Computed values

* α-cristobalite SiO2(101) with 4.9 single silanols per nm², band of the torsion of OH bonded to Si (one mode per cell) at the reacting site after the step O-SiMe3* + HfCl4 → O-HfCl3* + SiMe3Cl (earlier: SiMe3(NMe2) binds at O-H and loses NMe2 as HNMe2), 1.6 nm² cell: GGA-PBEsol (remark: such values missed their lab check in r2SCAN+rVV10; the product may have lower forms) harmonic frequency 527 cm-1
* hydroxylated m-HfO2(-111) surface (OH coverage: 2.3 nm⁻² terminal, 2.3 nm⁻² bridging), band of the rock of CH2 bonded to C and Si (mixed with the rock of CH2 bonded to two C; the lower in wavenumber of 2 such; one mode per cell) at the reacting site after the step O-H* + Si(nPr)Cl3 → O-Si(nPr)Cl2* + HCl, 1.3 nm² cell: rev-vdW-DF2 (remark: such values missed their lab check in r2SCAN+rVV10; the product may have lower forms) harmonic frequency 690 cm-1